First-principles data

crystal  case  theory  remark  binding energy (positive if bound) relative to interstitial H 5.5 Å into the amorphous InGa3Zn2O8, Fermi level at the VBM of amorphous InGa3Zn2O8 [eV]  energy to release H to an interstitial site 5.5 Å into amorphous InGa3Zn2O8, Fermi level at mid-gap of amorphous InGa3Zn2O8 [eV]  binding energy relative to interstitial H 5.5 Å into amorphous InGa3Zn2O8, bound positive, Fermi level at the amorphous InGa3Zn2O8 conduction band edge [eV]
Ti_Ga + H near the interface of amorphous Al2O3 on amorphous InGa3Zn2O8  distance from interface 1 into the amorphous InGa3Zn2O8: 2.2 Å  HSE06  one site in one model; not checked against measurements  -0.29  -0.29  -0.29